Simulation summary

Task: estimate the DFT (r2SCAN) result for trigonal P3S6Tm7 (space group #162) (remark: 4f moments left out).
Answer: magnetic moment per atom 0.00 μB/atom

Q: What does DFT (PBEsol) give for cubic Ca8F48Pa7Te (space group #225)?
A: The rigidity modulus is 21 GPa and the tensile modulus is 55 GPa.

Task: estimate the DFT (r2SCAN) result for Ba2Cd(PO4)2 (space group R-3m).
Answer: computed band gap E_g 3.45 eV

Task: estimate the hybrid DFT (HSE06) result for Sn12V5S22 (space group P-1).
Answer: computed band gap E_g 0.00 eV

Q: What does DFT (r2SCAN) give for CsTi27Mo6C30O6 (space group P-31m)?
A: The formation enthalpy is -1.16 eV/atom.

Q: What does r2SCAN+U give for tetragonal CrCuMnO4 (space group #91)?
A: The atomic volume is 10.3 A^3/atom.

Task: estimate the r2SCAN+rVV10 result for the (001) surface of Hg2Cd3O4(OH)Cl (space group C2/m).
Answer: ionization potential (semilocal DFT) 7.95 eV and EA (semi-local DFT) 6.76 eV

Q: What does DFT (r2SCAN) give for triclinic Al2IrNi6Zn3 (space group #1)?
A: The formation enthalpy is -0.38 eV/atom.

Q: What does DFT (r2SCAN) give for Co2Ni5Al (space group P4/mmm)?
A: The mass density is 8.41 g cm⁻³, the energy relative to competing phases is 25 meV atom⁻¹, the cohesive energy is 4.74 eV/atom and the D(E_F) is 0.71 per eV per atom.

Q: What does hybrid DFT (HSE06) give for trigonal Ge2Nd6RuS14 (space group #143) (remark: 4f levels left out)?
A: The computed band gap E_g is 2.12 eV.

Task: estimate the hybrid DFT (HSE06) result for monoclinic AlAsCa2O6 (space group #14).
Answer: computed band gap E_g 4.66 eV

Task: estimate the r2SCAN+rVV10 result for trigonal PtTe3 (space group #164).
Answer: formation enthalpy -0.27 eV/atom

Task: estimate the DFT (r2SCAN) result for Ag2ZnSiO4 (space group Pc) (remark: no self-trapped carrier was found).
Answer: energy gain on self-trapping of an excess electron 0.00 eV

Q: What does DFT (r2SCAN) give for tetragonal AlNaSe2 (space group #122)?
A: The bulk modulus B_0 is 33 GPa.

Q: What does DFT (r2SCAN) give for rhombohedral As3RbSc4Te2 (space group #166)?
A: The atomic volume is 25.2 A^3/atom.

Task: estimate the DFT (r2SCAN) result for YSAG (yttrium scandium aluminium garnet).
Answer: rigidity modulus 92 GPa and tensile modulus 234 GPa